DFT results

crystal & case & method & remark & result \\
\hline
surface reaction Rh(CH₂CHCH₂)₃_ads → Rh(CH₂CHCH₂)₂(CH₂CHCH)_ads + H_ads on Rh(111) with 12.7 × 10¹⁴ cm⁻² of preadsorbed H & 1.57 nm² surface supercell & harmonic transition-state theory on RPBE//rev-vdW-DF2 & may be too fast, as any rise to the separated fragments isn't counted; the reactant is unbound in this method, so this means little & log10 of the forward rate constant in s⁻¹ at 200 °C 6.8; log10 of the forward rate constant in s⁻¹ at 300 °C 7.8; log10 of the forward rate constant in s⁻¹ at 400 °C 8.5 \\
the aqueous equilibrium [Ge(HO2)2(OH)4]²⁻ + H2O2 ⇌ [Ge(HO2)3(OH)3]²⁻ + H2O & ligand, in any protonation state: peroxide & r2SCAN-D4/SMD//B3LYP-D4 with no outer waters & not checked against measurements, and ωB97M-V/SMD's mean absolute error on binding constants is 8.1 log units & base-10 logarithm of the equilibrium constant at 25 °C 1.8 \\
gas-phase dissociative electron attachment e⁻ + Hdmamp → dmamp + H⁻ & parent molecule: 1-dimethylamino-2-methyl-2-propanol, dmamp: 1-dimethylamino-2-methyl-2-propoxyl radical & PBE0-D3(BJ)//ωB97X-D3(BJ) & not checked against measurements & thermodynamic threshold (T = 0 K) 3.63 eV \\
missing O atom with 2 F atoms added, near the boundary of amorphous Al₂O₃ on amorphous InGaZnO₄ & 6.6 Å into the a-InGaZnO₄ from interface 2 & hybrid DFT (HSE06) & one site in one model; shallow levels aren't counted & stable charge q between the valence and conduction band edges of a-InGaZnO₄ 0.00 e \\